When rock-salt HfN (-0.8% biaxial strain in the (001) plane) is calculated with PBE, the lowest optical phonon at the zone centre (negative if imaginary) is 478.6 cm⁻¹. We ran RPBE on trigonal MoAl2 (P-3m1, No. 164) and found that its lowest optical phonon at the zone centre (negative if imaginary) is 50.79 cm⁻¹. We ran PBEsol on Ni9Al2Ge (P4/mmm) and found that its lowest optical phonon at the zone centre (negative if imaginary) is 111.5 cm⁻¹. We ran MACE-MPA-0 (machine-learned potential) on Na3As-type Rb3Sb (-1.5% uniaxial strain along [1-100]) and found that its lowest optical phonon at the zone centre (negative if imaginary) is 27.73 cm⁻¹. When InGaAlAs3 (P3m1) is calculated with MACE-MPA-0 (machine-learned potential), the lowest optical phonon at the zone centre (negative if imaginary) is 45.23 cm⁻¹. When rhombohedral SnPbTe2 (R-3m, No. 166) is calculated with PBEsol, the lowest optical phonon at the zone centre (negative if imaginary) is 36.25 cm⁻¹. We ran MACE-MPA-0 (machine-learned potential) on tetragonal BaSbPO2 (P4/mmm, No. 123) and found that its lowest optical phonon at the zone centre (negative if imaginary) is -76.01 cm⁻¹. We ran PBE on orthorhombic Ta2O5 (Cmmm, No. 65) (-1.5% uniaxial strain along [100]) and found that its lowest optical phonon at the zone centre (negative if imaginary) is -30.56 cm⁻¹, its mean electronic relative permittivity is 5.435 and its long-wavelength refractive index (mean over directions) is 2.331. When unstrained Ta2O5 (phase not stated) is measured, the electronic permittivity is 4.84 (from refractive index squared) and the refractive index is 2.28 (at 400 nm).